Simulation summary

* niobium nitride (Nb2N) [P-31m], point defect F_i, another low-energy site, F with 6 Nb and 2 N neighbors, 2.17 Å from the nearest ideal Nb lattice position: DFT-r2SCAN shortest F-Nb interatomic distance 2.30 angstrom, shortest F-N interatomic distance 2.55 angstrom